First-principles data

Within r2SCAN+SOC, Al_Si (next to 6 Pd and 3 Zr) in trigonal ZrPdSi [P31m] (1 in 9) (remark: doubtful: it includes the strain energy of another functional's geometry) is found to have a substitutional energy of 0.47 eV. Within r2SCAN+SOC, Sc5ZrAu4 [P4/mmm] is found to have a density of electronic states g(E) within roughly 0.2 eV on either side of the Fermi level of 0.777 states/eV per atom. tetragonal Ag2ClBr (110) [I-42d] (6.4 Å film) was studied in HSEsol, where its theoretical Eg^dir equals 3.127 eV. Within HSE06 hybrid DFT, orthorhombic SrAg2GaSn (010) [Imm2] (6.7 Å film) is found to have a theoretical bandgap of 0.00 eV. tetragonal Ni2AgAl3 (110) [P4/mmm] (6.1 Å film) was studied in DFT-LDA (remark: doubtful: it includes the strain energy of another functional's geometry), where its surface formation energy equals 1.77 J m-2. Within r2SCAN meta-GGA, hexagonal V4AgGaC2 [P-6m2] is found to have a density of electronic states g(E) within roughly 0.2 eV on either side of the Fermi level of 0.527 states/eV per atom. Within SOGGA11-X, neutral V_Ba (site 2 of 2) in trigonal Ba3HfFe2O9 [P-3m1] (30-atom cell) is found to have a theoretical maximum gap around the Fermi energy of 2.199 eV, a theoretical highest occupied to lowest unoccupied eigenvalue gap of 2.199 eV, a cell spin magnetic moment of 14 μ_B and a max. atomic spin moment ms of 3.808 μ_B. tetragonal Hf2CrIn (110) [P4/mmm] (9.2 Å film) was studied in r2SCAN meta-GGA (remark: doubtful: the cells may be in different spin or electronic states, so their differences needn't come from the stated change), where its surface formation energy equals 1.98 J m-2. tetragonal Sr2NiO3Cl (100) [P4/nmm] (5.7 Å film) was studied in MACE-MPA-0 (machine-learned potential), where its surface formation energy equals 0.80 J m-2. Neutral V_In in trigonal AuInSb [P3m1] (27-atom cell) was studied in HSEsol, where its density of electronic states g(E) within roughly 0.4 eV on either side of the Fermi level equals 0.433 states/eV per atom. Within HSE06 hybrid DFT, Mo_Nb in tetragonal RbNbAsO5Cl [P4/nmm] (1 in 4) is found to have a theoretical maximum gap around the Fermi energy of 2.910 eV, a theoretical highest occupied to lowest unoccupied eigenvalue gap of 2.910 eV, a cell spin magnetic moment of 1 μ_B and a max. atomic spin moment ms of 0.497 μ_B. Within DFT-LDA, the (100) surface of RbMgAgTe2 [I-4m2] (6.7 Å film) (remark: doubtful: it includes the strain energy of another functional's geometry) is found to have a surface formation energy of 0.51 J m-2. Within r2SCAN meta-GGA, Cu substituting for Hg in RbHg2F5 [Immm] (1 in 10) is found to have an a-axis lattice constant of 3.600 angstrom, a b-axis length of 5.884 angstrom, a lattice parameter c of 11.94 angstrom, a mean dopant-site bond length (CN = 7) of 2.241 angstrom and a change in average atomic volume of -1.262 %. Within optB88-vdW, orthorhombic BaSrGe3 (001) [Cmcm] (10.5 Å film) is found to have a density of electronic states g(E) within roughly 0.2 eV on either side of the Fermi level of 0.406 states/eV per atom. Within HSE06 hybrid DFT, Sc_Ba in CaC2-type BaO2 (5% Sc) is found to have an a-axis lattice constant of 3.807 angstrom, a lattice parameter c of 6.831 angstrom, a mean dopant-site bond length (CN = 10) of 2.540 angstrom and a change in average atomic volume of -0.305 %. Ti substituting for Zr in Zr2ZnN [R-3m] (1 in 14) was studied in r2SCAN+rVV10, where its density of electronic states g(E) within roughly 0.4 eV on either side of the Fermi level equals 0.438 states/eV per atom.